At the r²SCAN+rVV10 level, ordered Cd0.4Hg0.4Zn0.2S (I-4m2) (-1.5% biaxial strain in the (001) plane) shows a volume of 23.8 Å³ per atom.
According to MACE-MPA-0 (machine-learned potential), ordered In1.5Ga0.5Ge2O7 (R-3m) has a volume of 10.7 Å³ per atom.